DFT results

Within rigid-ion Morse (force field), SnGe2SiO8 (Pmm2) is found to have a volume of 10 Å³/atom.